DFT results

| compound | case | method | remark | d$_{min}$(Ir–Ir) [Å] | longest Ir–Ir bond [Å] | Ir–C bond length to the adsorbate [Å] |
|---|---|---|---|---|---|---|
| bare Ir(111) slab | surface Ir atom (bonded to 9 Ir, and to C of the adsorbate; 0.1 Å above the adsorbate-free surface's top heavy atom) beside intact adsorbed RuCp2, adsorbed at an areal density of 0.98/nm² | r2SCAN+rVV10 | partly dissociated, with a bond stretched by over 18%; at best metastable, as a reacted form is lower | 2.70 | 2.78 | 2.10 |